DFT results

a Si dangling bond (backed by two Si and one O) with Sb in place of the Si near the interface of HfO2 on Si(001), 0.6 Å into the Si from interface 2, the lower (001) face of Si against HfO2 by HISS (remark: one site in one model; one charge is only metastable; the same calculation in HSE06 missed its lab check) → Fermi energy relative to the Si VBM at which charge states 0 and -1 are equally stable 1.60 eV, Fermi energy relative to the Si VBM at which charge states 0 and -2 are equally stable 1.50 eV
near-interface V_Si in the HfO2/SiO2/Si(001) gate stack, in Si, d = 1.7 Å from interface 1 (top Si(001) face/SiO2), site CN = 4 (Si) by TASK (remark: one site in one model; includes a wider rearrangement of the stack; the same calculation in HSE06 missed its lab check) → Fermi energy relative to the Si VBM at which charge states 0 and -1 are equally stable 0.47 eV
SiO2/Si(110) interface with a nearby oxygen vacancy, d = 2.4 Å from interface 1 into a-SiO2, local coordination 2 × Si by HSE06 (remark: one site in one model; a metastable level; not converged with the cell's size; this method missed its lab check) → Fermi energy relative to the Si VBM at which charge states +2 and +1 are equally stable 0.44 eV, E_CBM(Si) − ε(+2/+1) 0.69 eV, trap energy E_T − E_V for the +2/+1 transition, with respect to the a-SiO2 valence band 3.97 eV, thermodynamic transition level (+2/+1), energy below the conduction band minimum of amorphous SiO2 3.50 eV
Si2N2O/Si(001) interface with a nearby nitrogen vacancy, d = 0.4 Å from interface 1 into a-Si2N2O, local coordination 3 × Si by r2SCAN (remark: one site in one model; a metastable level in HSE06; the same calculation in HSE06 missed its lab check) → Fermi energy relative to the Si VBM at which charge states 0 and -1 are equally stable 0.75 eV
interstitial O near the interface of Hf0.5Zr0.5O2/SiO2 on Si(001), 0.9 Å into the amorphous SiO2 from interface 1, the upper (001) face of Si against SiO2, bonded to 2 Si at charge +1, bonded to 2 Si at charge -2 by TASK (remark: one site in one model; a metastable level in HSE06; its rebonding leaves an atom further out short of a bond; the defect moves or rebonds away from this site; not converged with the cell's size; the same calculation in HSE06 missed its lab check) → Fermi energy relative to the Si VBM at which charge states 0 and -1 are equally stable 0.63 eV
V_Si near the Si4O5N2/Si(001) interface, 5.1 Å into Si from interface 1, 4-fold Si-coordinated site by r2SCAN (remark: one site in one model; one charge is only metastable; the same calculation in HSE06 missed its lab check) → Fermi energy relative to the Si VBM at which charge states -1 and -2 are equally stable 1.02 eV
interstitial H near the interface of Si3N4 on Si(111), 5.8 Å into the Si from interface 1, bonded to 2 Si at charge +1, bonded to 1 Si at charge -1 by TASK (remark: one site in one model; a metastable level in HSE06; the same calculation in HSE06 missed its lab check) → Fermi energy relative to the Si VBM at which charge states +1 and 0 are equally stable 0.69 eV, Fermi energy relative to the Si VBM at which charge states 0 and -1 are equally stable 0.59 eV